P substituting for O (PO) in alpha-quartz silica [P3221] was studied in r2SCAN with HSE06 band edges (remark: an unsure finite-size correction; the carriers may be the host's own; a charge may not be stable; the host's gap may be too narrow; this method missed its lab check), where its charge-state transition level (3+/4+) referenced to the VBM equals 0.76 eV and its charge-state transition level (3+/4+) under the CBM equals 7.03 eV.
Within r²SCAN, the Nb-vacancy pair (NbHf–VO) in monoclinic hafnium oxide (in its lowest form at each charge) (remark: not checked against measurements) is found to have a charge-state transition level (0/+) referenced to the VBM of 3.19 eV, a pressure coefficient of ε(+1/0) − EV of 9 meV/GPa and a ∂(E_CBM − ε(+1/0))/∂P of -4 meV/GPa.
Within HSE, Pd substituting for Mg (PdMg) in rocksalt magnesium oxide (net spin 1 μB at charge -1 and 0 μB at charge -2) is found to have a charge-state transition level (2−/−) referenced to the VBM of 5.82 eV and a charge-state transition level (2−/−) under the CBM of 0.71 eV.
Within DD-RSH-CAM, Mo on Ti's site in rhombohedral BaTiO3 [R3m] (remark: less sure for a partly filled d or f shell) is found to have a charge-state transition level (+/2+) referenced to the VBM of 2.93 eV and a charge-state transition level (+/2+) under the CBM of 2.26 eV.
Within HSE, the N-Ta pair (NO–TaZr) in monoclinic zirconia [P21/c] (in its lowest form at each charge) (remark: the pair may not be bound; its two charges lie on unlike sites or axes; not checked against measurements) is found to have a charge-state transition level (0/3+) referenced to the VBM of 1.59 eV, a pressure coefficient of ε(+3/0) − EV of -7 meV/GPa and a ∂(E_CBM − ε(+3/0))/∂P of 3 meV/GPa.
Mo substituting for Al (MoAl) in rhombohedral lanthanum aluminate was studied in HSE (remark: less sure for a partly filled d or f shell; r2SCAN misplaces the host's 4f levels; the host's gap may be too narrow), where its charge-state transition level (−/0) referenced to the VBM equals 5.24 eV and its charge-state transition level (−/0) under the CBM equals 0.24 eV.
Interstitial H (H_{i}) in zincblende boron nitride (net spin 0 μB at charge +1 and 1 μB at charge 0) was studied in HSE, where its charge-state transition level (0/+) referenced to the VBM equals 3.92 eV and its charge-state transition level (0/+) under the CBM equals 1.87 eV.
Hf on Si's site next to Si on N's site in β-Si3N4 [P63/m] (in its lowest form at each charge) was studied in DD-r2SCAN (remark: the pair may not be bound; not checked against measurements), where its charge-state transition level (−/0) referenced to the VBM equals 4.02 eV, its pressure coefficient of ε(0/-1) − EV equals 0 meV/GPa and its ∂(E_CBM − ε(0/-1))/∂P equals 14 meV/GPa.
Within r2SCAN+rVV10 with HSE06 band edges, interstitial Fe (Fe_{i}) in 2H-molybdenum diselenide (remark: a lower state may be missing; less sure for a partly filled d or f shell) is found to have a charge-state transition level (0/+) referenced to the VBM of 0.94 eV, a charge-state transition level (0/+) under the CBM of 0.46 eV, a charge-state transition level (−/0) referenced to the VBM of 1.21 eV and a charge-state transition level (−/0) under the CBM of 0.19 eV.
Within HSE, Cr substituting for Al (CrAl) in monoclinic Al7BN8 [Cm] (an ordered alloy, on the 4b site with 4 N neighbours at a mean 1.90 Å) (remark: less sure for a partly filled d or f shell; the host's gap may be too narrow; this method missed its lab check) is found to have a charge-state transition level (+/2+) referenced to the VBM of 0.76 eV, a charge-state transition level (+/2+) under the CBM of 4.29 eV, a charge-state transition level (0/+) referenced to the VBM of 2.40 eV, a charge-state transition level (0/+) under the CBM of 2.64 eV, a charge-state transition level (−/0) referenced to the VBM of 3.36 eV and a charge-state transition level (−/0) under the CBM of 1.69 eV.
Interstitial F in Mg3CdTe4 [P-43m] (an ordered alloy) was studied in DD-RSH-CAM (remark: a lower state may be missing; spin-orbit coupling matters here, and is left out; a charge may not be stable; the guest may have taken a host atom's site; this method missed its lab check), where its charge-state transition level (+/3+) referenced to the VBM equals 0.03 eV and its charge-state transition level (+/3+) under the CBM equals 3.33 eV.
A vacancy of Ga next to interstitial H in zinc-blende GaSb [F-43m] (in its lowest form at each charge) was studied in r²SCAN (remark: not checked against measurements), where its charge-state transition level (2−/−) referenced to the VBM equals 0.14 eV, its pressure coefficient of ε(-1/-2) − EV equals 1 meV/GPa and its ∂(E_CBM − ε(-1/-2))/∂P equals 140 meV/GPa.